First-principles data

Ag2RhSiSe5 [P-1] / HSE06+D3 / mean atomic volume 21 Å3/atom
molybdenum oxide dichloride [Immm, no. 71] / r2SCAN+rVV10 / mean atomic volume 19 Å3/atom
LaTcO<sub>2</sub>N [Pna2<sub>1</sub>, no. 33] / HSE06 / mean atomic volume 12 Å3/atom
Cu4Cd4MnFe3Sn4O20 [Pmm2] / r2SCAN+U / mean atomic volume 13 Å3/atom
TaNbOs<sub>8</sub> [Pm, no. 6] / r2SCAN / mean atomic volume 15 Å3/atom
Sr<sub>2</sub>Mg<sub>3</sub>ZnP<sub>4</sub> [P3m1, no. 156] / LAK / mean atomic volume 23 Å3/atom
Ca<sub>3</sub>IrO<sub>5</sub> [Pmma, no. 51] / r2SCAN / mean atomic volume 14 Å3/atom
Fe8C [I4/mmm] / r2SCAN / mean atomic volume 11 Å3/atom
SrMgPF [P4/nmm] / r2SCAN+rVV10 / mean atomic volume 20 Å3/atom
TaNbO<sub>5</sub> [Pmc2<sub>1</sub>, no. 26] / r2SCAN+rVV10 / mean atomic volume 12 Å3/atom
LiSn<sub>2</sub>As<sub>2</sub> [R-3m, no. 166] / rev-vdW-DF2 / mean atomic volume 24 Å3/atom
U<sub>4</sub>Co<sub>4</sub>GaAl [Pmmm, no. 47] / r2SCAN / mean atomic volume 17 Å3/atom